First-principles data

1. YScSn2 in Pmc21: r2SCAN meta-GGA V/N 25.7 Å³ per atom